crystal, space group, system, method, remark, result
orthorhombic SnCa2, -, "V_Ca, 4c (0.02, 0.25, 0.18)", r²SCAN with HSE06 band edges, -, (0/-) acceptor level above the valence band 0.01 eV; (0/-) acceptor level below the conduction band 0.38 eV; (-/2-) double acceptor level above the valence band 0.03 eV; (-/2-) double acceptor level below the conduction band 0.36 eV
diamond-cubic Ge, -, Li_i–Ga_Ge complex, DFT-HSE06, shallow levels aren't counted, lowest-energy charge state throughout the bandgap 0 e
Zn3(AsO4)2, P21/c, "N on O's site, site 4e at 0.18 0.63 0.75", r²SCAN with HSE06 band edges, -, number of unpaired spins in charge state +1 2; number of unpaired spins in charge state 0 1; number of unpaired spins in charge state -1 0.00
HfO2, No. 29, Ta_Hf–Si_Hf complex, DFT-HSE06, some electrons of Si_Hf–Ta_Hf(-7) may be the host's own; Si_Hf–Ta_Hf(-7) may not be converged; some electrons of Ta_Hf(-5) may be the host's own; Ta_Hf(-5) may not be converged, binding energy of the complex (> 0 is attractive) for Si_Hf^2- + Ta_Hf^5- ⇌ (Si_Hf–Ta_Hf)^7- -0.83 eV
RbZr2(PO4)3, R-3c, Zr vacancy, r²SCAN with HSE06 band edges, -, number of unpaired spins in charge state +3 1; number of unpaired spins in charge state 0 0.00; number of unpaired spins in charge state -3 1; number of unpaired spins in charge state -4 0.00
SnO, No. 31, V_O, r²SCAN+rVV10 with HSE06 band edges, further charges may be stable, full width at half maximum of the emission band at 300 K for electron capture at charge +1 0.44 eV
diamond-cubic C, -, "Ge interstitial migration, q = +2", RPA+ on HSE06's orbitals, -, energy barrier for migration in three dimensions 4.98 eV
double perovskite TaYSr2O6, -, Y_Sr, DD-RSH-CAM, further charges may be stable, (+/0) donor level above the valence band 6.14 eV; (+/0) donor level below the conduction band 0.75 eV
Bi2O2Se, I4/mmm, "O and Se on each other's sites, charge: 0", DFT-r2SCAN, -, ΔE for site exchange of a nearby atom pair 3.45 eV
(11-20)-oriented Ru19La5P12 surface, No. 189, "top layer La, then 2 Ru and 2 P", DFT-r2SCAN, -, workfunction 3.2 eV
BeCdTe2, No. 122, I_Te, r²SCAN+rVV10 with HSE06 band edges, -, (+/-) transition level above the valence band 2.12 eV; (+/-) transition level below the conduction band 0.61 eV
TlHCO2, Pnna, -, r²SCAN with HSE06 band edges, -, p-type Fermi-level pinning energy relative to the valence band maximum 1.92 eV; n-type doping limit (E_CBM − E_F) 2.25 eV